crystal; space group; system; method; remark; result
Sc4BiS2; P2_1/m; Sn on the Bi site (Sn_{Bi}), 1-in-4 replacement; r2SCAN+SOC; -; density of states N(E) averaged over approximately E_F ± 0.4 eV 0.572 states/eV per atom
CaTi2O4-type MgAl2O4; -; C on the O site (C_{O}) (next to 3 Al), 4.17% C-doped; PBEsol; -; "net magnetic moment of the simulation cell (spin only) 2 μ_B; largest on-site spin moment 0.996 μ_B"
(100)-oriented Ba2CaB2S6 surface; C2/m; slab thickness = 14.9 Å; MS2; doubtful: it includes the strain energy of another functional's geometry; surface energy γ 0.49 J/m²
Hf4MnFe3; P4/mmm; neutral vacant Hf site (Va_{Hf}) (next to 4 Fe and 4 Mn), supercell size: 32 atoms, reference: pure elements; PET-OMat-S (machine-learned potential); -; formation enthalpy 4.27 eV
K2PdO2; Cmc2_1; neutral Li at an interstitial site (Li_{i}), simulation box of 30 atoms; PBEsol+DMFT; -; "highest long-lived on-site d-electron moment in the paramagnetic (PM) phase 0.788 μ_B; highest instantaneous on-site magnetic moment of the d electrons 0.957 μ_B"
Mg3Ga2Si3N8; P-4; neutral vacant Ga site (Va_{Ga}) (site 1 of 2), supercell size: 32 atoms, reference: pure elements; optPBE-vdW; doubtful: it includes the strain energy of another functional's geometry; formation enthalpy 7.27 eV
In2Ga6AsSb7; P1; Mg on the In site (Mg_{In}) (site 2 of 2), 1-in-6 replacement; r²SCAN; -; "a 4.350 angstrom; b-axis length 4.351 angstrom; c-axis length 28.88 angstrom; average distance from the dopant site to its 4 nearest neighbors 2.729 angstrom; lattice volume change on a per-atom basis -0.422 %"
Nb2Mo2CN3; P2/m; -; HSEsol; -; calculated bandgap energy 0.00 eV
Ti3Sb; I4/mmm; Pb substituting for Sb, 1 in 9; r²SCAN; -; "density of states N(E) averaged over approximately E_F ± 0.4 eV 1.001 states/eV per atom; spin polarization around the Fermi energy 10.82 %; net magnetic moment of the simulation cell (spin only) 8.004 μ_B; largest on-site spin moment 0.931 μ_B"
(11-20)-oriented InGa4NAs4 surface; R3m; slab thickness = 7.8 Å; HSE06; -; calculated E_g (direct) 1.554 eV
Y2H2ClI3; P3m1; Se on the Cl site (Se_{Cl}), 1-in-4 replacement; HSE03; -; "calculated largest energy gap near the Fermi level 3.081 eV; calculated HOMO-LUMO gap 0.240 eV; net magnetic moment of the simulation cell (spin only) 1 μ_B; largest on-site spin moment 0.535 μ_B"
(11-20)-oriented MgZn3Se3Te surface; R3m; slab thickness = 6.2 Å; HISS+SOC; -; calculated bandgap energy 3.12 eV
Te2Se; P6_3mc; 2D form, 4 ML; r2SCAN+D3(BJ); doubtful; EA 5.83 eV
Ni6MnFe5; Cm; -; r²SCAN; -; volume 11.4 Å^3/atom
(110)-oriented Sc2PdAg surface; P4/mmm; slab thickness = 7.0 Å; vdW-DF3-opt2; doubtful: the k-mesh, or the interpolation on it, may be too coarse; density of states N(E) averaged over approximately E_F ± 0.2 eV 0.978 states/eV per atom
Ag6Au2Al; Immm; -; HSE06; -; calculated bandgap energy 0.00 eV
TiAl2; I4_1/amd; Ta on the Ti site (Ta_{Ti}), 1-in-8 replacement; LDA; -; density of states N(E) averaged over approximately E_F ± 0.4 eV 0.476 states/eV per atom
(100)-oriented TiMo2Ga2 surface; P4/mbm; slab thickness = 6.7 Å; HSE06; -; calculated bandgap energy 0.00 eV
L12 MnPd3; Pm-3m; neutral Mn vacancy, 32-atom cell; PBEsol; -; "density of states N(E) averaged over approximately E_F ± 0.4 eV 1.092 states/eV per atom; spin polarization around the Fermi energy 10.88 %; net magnetic moment of the simulation cell (spin only) 31.93 μ_B; largest on-site spin moment 3.947 μ_B"
La3Pt2Si4; C2/m; -; PET-OMat-S (machine-learned potential); -; "G_Hill 45.04 GPa; Hill-averaged Young's modulus 116.4 GPa; ν (Hill average) 0.292; longitudinal sound velocity v_l (polycrystalline) 4.487 km s⁻¹; v_t (polycrystal) 2.431 km s⁻¹; Θ_D (elastic) 287.1 K"
(11-20)-oriented LaY4Se5 surface; R-3m; slab thickness = 4.0 Å; PBEsol; -; density of states N(E) averaged over approximately E_F ± 0.2 eV 0.947 states/eV per atom
InAl3As2Sb2; Cm; -; r²SCAN; -; electron band mass 0.17 m₀
YMnVSi2; I-4m2; neutral Mn on the vanadium site (Mn_{V}), supercell size: 25 atoms, reference: pure elements; SevenNet-0 (machine-learned potential); -; formation enthalpy -0.01 eV
Ca2AgInSe4; I-42m; -; r²SCAN; -; "reciprocal of the direction-averaged inverse hole effective mass 3.645 m₀; G_Hill 6.21 GPa; Hill-averaged Young's modulus 17.71 GPa; elastic stiffness constant C11 44.94 GPa; elastic stiffness constant C12 38.90 GPa; elastic stiffness constant C13 37.15 GPa"